C migration toward the Si-terminated (110) face of Mo3Si from below, 1.5 at./nm² of C, subsurface-to-surface migration between the most stable sites, starting depth up to 2.15 Å
functional: RPBE on rescaled rev-vdW-DF2 geometries
remark: not checked against measurements
overall barrier (without zero-point energy): 0.55 eV